Computed values

Compound  System  Functional  Shortest bond length from V to the ligand's carboxyl O [Å]  Longest bond length from V to the ligand's carboxyl O [Å]  Bond length from V to oxo [Å]  Bond length from V to water [Å]
VO2(C3H2O4)(H2O)⁻ (aq)  distorted trigonal bipyramidal, singlet, ligand bound by 2 carboxyl O; ligand, in any protonation state: malonate  B3LYP-D4/C-PCM with no outer waters  1.942  1.961  1.616  2.138